{"compound": "reaction MoH2(EtCp)2* → MoH(EtCp)2* + H* on Mo(110) precovered with 1.7 (EtCp) per nm²", "system": "1.75 nm² cell", "method": "r2SCAN+rVV10//rev-vdW-DF2", "remark": "the same calculation in rev-vdW-DF2 missed its lab check on clean surfaces' barriers; an adsorbate's ring lies on the surface, and has nearly left its metal", "forward activation barrier from the adsorbed reactant [eV]": 0.20}
{"compound": "elementary step *SiBr2Cl → *SiBrCl + *Br on tetragonal-phase MoSi2(110) with mixed Mo/Si termination", "method": "rev-vdW-DF2", "remark": "this method missed its lab check", "forward activation barrier from the adsorbed reactant [eV]": 0.25}
{"compound": "AlHCl2* → AlCl2* + H* on θ-CuAl2(101) (Al/Cu-terminated)", "method": "r2SCAN+rVV10//rev-vdW-DF2", "remark": "the same calculation in rev-vdW-DF2 missed its lab check", "forward activation barrier from the adsorbed reactant [eV]": 0.06, "apparent activation energy relative to the gas-phase reactant [eV]": -1.55}
{"compound": "SiH4* dissociating to SiH3* + H* on Ni/Si-terminated NiSi(111) at 1.9 Me-amd/nm²", "system": "1.54 nm² cell, Me-amd: N,N'-dimethylacetamidinate", "method": "RPBE//rev-vdW-DF2", "remark": "an adsorbed state may be short-lived; the search may have missed a lower arrangement of the layer", "forward activation barrier from the adsorbed reactant [eV]": 0.57}
{"compound": "dissociation of adsorbed N2O to adsorbed N2 and O on Ru(0001) with 2.5 preadsorbed acetylacetonate ligands per nm²", "system": "1.59 nm² cell, acac: acetylacetonate", "method": "optB88-vdW//rev-vdW-DF2", "remark": "the same calculation in rev-vdW-DF2 missed its lab check on clean surfaces' barriers", "forward activation barrier from the adsorbed reactant [eV]": 0.08, "reverse activation barrier from the separately adsorbed products [eV]": 2.82, "apparent activation energy relative to the gas-phase reactant [eV]": -1.33}
{"compound": "reaction Rh(CH2CHCHCH2)(Cp)* → Rh(CH2CHCHCH2)* + (Cp)* on Rh(100)", "method": "r2SCAN+rVV10//rev-vdW-DF2", "remark": "the same calculation in rev-vdW-DF2 missed its lab check; an adsorbate's ring lies on the surface, and has nearly left its metal; it probably has a faster way to split", "forward activation barrier from the adsorbed reactant [eV]": 0.72}
{"compound": "the reaction CCF2* → CCF* + F* on Ir(100)", "method": "r2SCAN+rVV10//rev-vdW-DF2", "remark": "the same calculation in rev-vdW-DF2 missed its lab check", "forward activation barrier from the adsorbed reactant [eV]": 0.71}
{"compound": "the reaction Co(tmeda)Cl2* → Co(CH3N(CH3)CH2CHN(CH3)CH3)Cl2* + H* on Si-terminated CoSi2(111) precovered with 5.4 CH3 per nm²", "system": "1.49 nm² cell, tmeda: tetramethylethylenediamine", "method": "r2SCAN+rVV10//rev-vdW-DF2", "remark": "the same calculation in rev-vdW-DF2 missed its lab check on clean surfaces' barriers; the surface itself rearranges; only an estimate, as no saddle converged", "forward activation barrier from the adsorbed reactant [eV]": 1.51}
{"compound": "AlBrI2(ads) → AlI2(ads) + Br(ads) on Al-terminated D023-ZrAl3(110)", "method": "optB88-vdW//rev-vdW-DF2", "remark": "the same calculation in rev-vdW-DF2 missed its lab check", "forward activation barrier from the adsorbed reactant [eV]": 0.02, "apparent activation energy relative to the gas-phase reactant [eV]": -2.50}
{"compound": "cyclo[CH2CH2CH2CH2CH2CH2]* → cyclo[CH2CH2CH2CH2CH2CH]* + H* on Si/Ti-terminated Ti5Si3(0001)", "method": "r2SCAN+rVV10//rev-vdW-DF2", "remark": "the same calculation in rev-vdW-DF2 missed its lab check; run without spin, with rev-vdW-DF2's change with spin added; the program warned about an electronic state", "forward activation barrier from the adsorbed reactant [eV]": 0.40, "apparent activation energy relative to the gas-phase reactant [eV]": -0.32}
{"compound": "dissociation of adsorbed CH2OH into adsorbed CHOH and H on the Al/Ru-terminated RuAl(110) surface", "method": "r2SCAN+rVV10//rev-vdW-DF2", "remark": "the same calculation in rev-vdW-DF2 missed its lab check; the slab's lower magnetic state isn't used", "forward activation barrier from the adsorbed reactant [eV]": 0.07}
{"compound": "the reaction Al(CH3CH(CH2)CH3)2(iPr-amd)* → Al(CH3CH(CH2)CH3)2* + iPr-amd* on Al-terminated NiAl(100)", "system": "iPr-amd: N,N'-diisopropylacetamidinate", "method": "RPBE//rev-vdW-DF2", "remark": "the reactant is unbound in this method, so this means little; the top lies below the separated reactants or products", "forward activation barrier from the adsorbed reactant [eV]": -0.04}
{"compound": "reaction Al(CH3CH(CH2)CH3)Cl2* → AlCl2* + CH3CH(CH2)CH3* on Al/Cu-terminated η2-CuAl(001) (axes b < c < a)", "method": "r2SCAN+rVV10//rev-vdW-DF2", "remark": "the same calculation in rev-vdW-DF2 missed its lab check", "forward activation barrier from the adsorbed reactant [eV]": 0.68, "apparent activation energy relative to the gas-phase reactant [eV]": -1.72}
{"compound": "reaction Hf(NH2)CpCl3* → Hf(HCl)Cp(NH)Cl2* on Hf/N-terminated HfN(100)", "method": "r2SCAN+rVV10//rev-vdW-DF2", "remark": "the same calculation in rev-vdW-DF2 missed its lab check; the path's real top is probably higher; probably too high; only an estimate, as no saddle converged", "forward activation barrier from the adsorbed reactant [eV]": 2.69}
{"compound": "reaction Al(N(CH3)2)(Me-amd)* → Al(Me-amd)* + N(CH3)2* on Al-terminated Ni2Al3(10-11)", "system": "Me-amd: N,N'-dimethylacetamidinate", "method": "r2SCAN+rVV10//rev-vdW-DF2", "remark": "the same calculation in rev-vdW-DF2 missed its lab check", "forward activation barrier from the adsorbed reactant [eV]": 0.81}
{"compound": "elementary step SiI2OCH(CH3)2* → SiIOCH(CH3)2* + I* over the silicon-terminated (021) facet of C49-phase TiSi2 (axis convention a < c < b)", "method": "optB88-vdW//rev-vdW-DF2", "remark": "the same calculation in rev-vdW-DF2 missed its lab check; the saddle is mainly another motion than the bond's breaking", "forward activation barrier from the adsorbed reactant [eV]": 0.13}